Simulation summary

formula  system  method  remark  C_Q(¹⁷O) [MHz]
a-InGaZnO4 (cooling rate 270 K/ps)  O atom (bonded to 2 In and 2 Ga; 2.62 Å from the defect) at an O vacancy holding one H (charge -1; as H on metal; the missing O was bonded to 2 In and 2 Ga; nearest metals Ga at 1.8 Å, Ga at 2.3 Å, In at 2.5 Å, Zn at 3.4 Å and In at 3.5 Å)  LAK on r2SCAN geometries  such values missed their lab check; a learned potential made the glass; the structure isn't a minimum in HSE06; it may ionize in a larger cell; metals trap two of the electrons, and in HSE06 such forms are almost never as stable as charge +1; includes a lasting rearrangement of the glass  3.89